β1-NiZn
functional: anisotropic Eliashberg theory in PBEsol
anisotropic Eliashberg Tc: 0.0 K

La2Cu in C2/m
functional: anisotropic Eliashberg theory in PBEsol
anisotropic Eliashberg Tc: 5.0 K

ScRuGe in P-62m
functional: anisotropic Eliashberg theory in PBEsol
anisotropic Eliashberg Tc: 0.2 K

La3Ge in Pm-3m
functional: anisotropic Eliashberg theory in PBEsol
anisotropic Eliashberg Tc: 10.3 K

Sc2TcRh in Fm-3m
functional: anisotropic Eliashberg theory in PBEsol
anisotropic Eliashberg Tc: 0.7 K

B2 ZrZn
functional: anisotropic Eliashberg theory in PBEsol
anisotropic Eliashberg Tc: 0.0 K

Zr4BSe3 in R3m
functional: anisotropic Eliashberg theory in PBEsol
anisotropic Eliashberg Tc: 0.3 K

Sr2Ge2Bi in Cmmm
functional: anisotropic Eliashberg theory in PBEsol
anisotropic Eliashberg Tc: 1.7 K

alpha-Ta2C
functional: anisotropic Eliashberg theory in PBEsol
anisotropic Eliashberg Tc: 0.0 K
observed: superconducting temperature 3.26 K

Pt3PbP in P4mm
functional: anisotropic Eliashberg theory in PBEsol
anisotropic Eliashberg Tc: 5.9 K

Pt5SnGe in P4/mmm
functional: anisotropic Eliashberg theory in PBEsol
anisotropic Eliashberg Tc: 0.0 K

SrAu2Si2 in I4/mmm
functional: anisotropic Eliashberg theory in PBEsol
anisotropic Eliashberg Tc: 0.4 K

RbReO3 in Pm-3m
functional: anisotropic Eliashberg theory in PBEsol
anisotropic Eliashberg Tc: 0.0 K

Re2AlSi in P4mm
functional: anisotropic Eliashberg theory in PBEsol
anisotropic Eliashberg Tc: 0.8 K

RaAgAu in P-6m2
functional: anisotropic Eliashberg theory in PBEsol
anisotropic Eliashberg Tc: 0.0 K

famatinite-type Cu3AsSe4
functional: anisotropic Eliashberg theory in PBEsol
anisotropic Eliashberg Tc: 0.0 K